DFT results

V4Ru5In (space group P4/mmm), 99Ru Mössbauer spectrum by r2SCAN -> ⟨δ⟩ relative to Ru metal -0.05 mm/s
Y₅ScRu₆ (space group #71), 99Ru Mössbauer spectroscopy by r2SCAN -> ⟨δ⟩ relative to Ru metal -0.20 mm/s